Formula & Space group & Functional & Result \\
\hline
Sc2GaF9 & P-3m1 & DFT-LDA & shear modulus (Hill average) 44.31 GPa; Young's modulus (Hill average) 118.1 GPa; highest zone-centre vibration of the computed cell 707.7 cm⁻¹; Poisson's ratio (Hill average) 0.333; longitudinal speed of sound in a polycrystal 7.534 km/s; transverse speed of sound in a polycrystal 3.774 km/s \\
orthorhombic RbTlAu$_{2}$I$_{4}$ & I222, No. 23 & DFT (PBEsol) & lowest optical phonon at the zone centre (negative if imaginary) 21.26 cm⁻¹ \\